DFT results

PET-OMat-S (machine-learned potential) run on Ba3 Ca1 Fe2 O12 Sr2 (P4̄) (remark: doubtful: the cell and its end members may not have kept one structure) finished: mixing enthalpy with respect to I4/m Ba₂SrFeO₆ and I4/m Ca₂SrFeO₆ = 24.76 meV/atom